Simulation summary

Boltzmann equation in r²SCAN, with Mn's mass set to 112.4 predicts that tetragonal Cd$_{3}$MnTe$_{4}$ (cadmium manganese telluride) (space group I-42m, No. 121) (temperature: 300, mass of: Mn, mass: 112.4) has a mean width of the phonons, as a share of their frequency, at 300 K by the Boltzmann equation in r2SCAN, with one element's mass changed of 2.24 %, a share of the lattice thermal conductivity that is tunnelling between modes at 300 K by the Boltzmann equation in r2SCAN, with one element's mass changed of 2.33 %, a share of the heat-carrying phonons' scattering that is by four-phonon collisions at 300 K by the Boltzmann equation in r2SCAN, with one element's mass changed of 28.8 % and a free path beyond which half of the heat is carried at 300 K by the Boltzmann equation in r2SCAN, with one element's mass changed of 169.9 nm.
Boltzmann equation in r²SCAN, with Mn's mass set to 300 predicts that cubic Co$_{4}$MnS$_{8}$ (cobalt manganese sulfide) (space group F-43m, No. 216) (temperature: 300, mass of: Mn, mass: 300.0) has a mean width of the phonons, as a share of their frequency, at 300 K by the Boltzmann equation in r2SCAN, with one element's mass changed of 0.63 %, a share of the lattice thermal conductivity that is tunnelling between modes at 300 K by the Boltzmann equation in r2SCAN, with one element's mass changed of 1.23 %, a share of the heat-carrying phonons' scattering that is by four-phonon collisions at 300 K by the Boltzmann equation in r2SCAN, with one element's mass changed of 3.8 % and a free path beyond which half of the heat is carried at 300 K by the Boltzmann equation in r2SCAN, with one element's mass changed of 116.0 nm.